## SiN:H (Si-rich, amorphous, H content 13 at.%, model Si52N56H16), one N2 molecule
rev-vdW-DF2 on r²SCAN+rVV10 geometries results
remark: not checked against measurements; the glass is a bond-switching model; for the intact gas, which may also react with the glass
ΔE_sol (free gas → lowest-energy site, negative if exothermic, median over 5 cells): 0.04 eV

## amorphous SiOₓ with x = 1.5 (modelled as Si44O66), one Ar atom
r²SCAN on r²SCAN+rVV10 geometries results
remark: not checked against measurements; the glass is a bond-switching model
ΔE_sol (free gas → lowest-energy site, negative if exothermic, median over 5 cells): -0.05 eV

## GeS2 glass, one CO molecule
rev-vdW-DF2 on r²SCAN+rVV10 geometries results
remark: not checked against measurements; a learned potential made the glass
ΔE_sol (free gas → lowest-energy site, negative if exothermic, median over 5 cells): -0.26 eV

## Y2Si2O7 glass, one triplet O2 molecule
rev-vdW-DF2 on r²SCAN+rVV10 geometries results
remark: not checked against measurements; a learned potential made the glass; the search can miss sites where the gas takes an electron or reacts
ΔE_sol (free gas → lowest-energy site, negative if exothermic, median over 5 cells): 0.25 eV

## Hf2Si2O5N2 glass, one H2O molecule
r²SCAN+rVV10 results
remark: not checked against measurements; a learned potential made the glass; for the intact gas, which may also react with the glass
ΔE_sol (free gas → lowest-energy site, negative if exothermic, median over 5 cells): -1.32 eV
dissolution energy at the most favorable site including zero-point energy (referenced to the free gas, negative for binding, median across 5 cells): -1.20 eV